am-InGaZnO4, Zn atom (bonded to 4 O; 3.34 Å from the defect) at an O vacancy holding one H (charge +1; as H on metal; the missing O was bonded to 2 In, 1 Ga and 1 Zn; nearest metals Ga at 2.0 Å, In at 2.3 Å, Zn at 2.3 Å, In at 2.4 Å and Zn at 3.3 Å) by r2SCAN (remark: not checked against measurements; a learned potential made the glass; without the cell's charged background, about 0.2 eV higher per unit of positive charge; with the core hole its sign may differ) → initial-state Zn 1s core-level shift (CLS) from the mean Zn binding energy in the defect-free film 0.12 eV, initial-state ΔBE(Zn 1s) vs. the same atom without the defect 0.21 eV
amorphous In-Zn mixed oxide with a molar In-to-Zn ratio of 1:5, Zn atom (bonded to 4 O; 2.36 Å from the defect) at interstitial H (charge -1; as H on metal; nearest metals Zn at 1.6 Å, Zn at 1.9 Å, Zn at 2.4 Å, Zn at 2.4 Å and Zn at 2.9 Å) by r2SCAN (remark: not checked against measurements; a learned potential made the glass; usually not the lowest form at this charge; without the cell's charged background, about 0.2 eV higher per unit of positive charge; with the core hole its sign may differ) → initial-state Zn 1s core-level shift (CLS) from the mean Zn binding energy in the defect-free film 0.16 eV, initial-state ΔBE(Zn 1s) vs. the same atom without the defect 0.20 eV
amorphous In-Zn mixed oxide with a molar In-to-Zn ratio of 1:2, Zn atom (bonded to 5 O; 3.81 Å from the defect) at an O vacancy (charge +2; the missing O was bonded to 3 In and 2 Zn; nearest metals Zn at 2.2 Å, In at 2.4 Å, In at 2.4 Å, Zn at 2.4 Å and In at 2.6 Å) by r2SCAN (remark: not checked against measurements; a learned potential made the glass; without the cell's charged background, about 0.2 eV higher per unit of positive charge; with the core hole its sign may differ) → initial-state Zn 1s core-level shift (CLS) from the mean Zn binding energy in the defect-free film -0.07 eV, initial-state ΔBE(Zn 1s) vs. the same atom without the defect 0.35 eV
amorphous Ga-Zn mixed oxide with a molar Ga-to-Zn ratio of 1:5, Zn atom (bonded to 3 O and 1 H; to 4 O without the defect; 1.75 Å from the defect) at interstitial H (charge -1; as H on metal; nearest metals Zn at 1.6 Å, Zn at 1.7 Å, Zn at 2.2 Å, Zn at 2.8 Å and Zn at 3.2 Å) by r2SCAN (remark: not checked against measurements; a learned potential made the glass; usually not the lowest form at this charge; includes a lasting rearrangement of the glass; without the cell's charged background, about 0.2 eV higher per unit of positive charge; with the core hole its sign may differ) → initial-state Zn 1s core-level shift (CLS) from the mean Zn binding energy in the defect-free film 0.07 eV, initial-state ΔBE(Zn 1s) vs. the same atom without the defect 0.55 eV